Computed values

When a surface Ru atom (bonded to 6 Al and 4 Ru, and to Cl of the adsorbate; 0.1 Å above the adsorbate-free surface's top heavy atom; one of 4 alike) beside intact adsorbed ZrCl4 on RuAl(110) (clean surface) (coverage 1.00 per nm²) is calculated with RPBE ΔSCF on r2SCAN+rVV10 geometries (remark: its lab check passed, but had no case like this), the Ru 3d5/2 core-level shift with respect to the substrate line is -0.08 eV.